Calculated properties

Compound  Case  Method  Remark  Energy of the transition state less that on the clean surface, both relative to the gas [eV]
reaction Ru(EtCp)2* → Ru(cyclo[C(CHCH3)CHCHCHCH])(EtCp)* + H* on Ru(0001) precovered with 7.5 NH per nm²  1.59 nm² cell  rev-vdW-DF2  this method missed its lab check on clean surfaces' barriers; it binds differently on the clean surface  1.14